| Compound | Case | Method | Remark | Initial-state chemical shift of the O 1s binding energy from its mean in the defect-free film [eV] | Initial-state O 1s core-level binding energy shift relative to the same atom in the defect-free structure [eV] |
|---|---|---|---|---|---|
| amorphous InGaZnO4 of low density (4.75 g/cm³) | O atom (bonded to 3 In; 3.34 Å from the defect) at an O vacancy holding one H (charge +1; as H on metal; the missing O was bonded to 2 In, 1 Ga and 1 Zn; nearest metals Ga at 2.0 Å, In at 2.0 Å, In at 2.5 Å, Zn at 2.8 Å and Zn at 3.5 Å) | DFT-r2SCAN | not checked against measurements; a learned potential made the glass; without the cell's charged background, about 0.2 eV higher per unit of positive charge; with the core hole its sign may differ | -0.06 | 0.35 |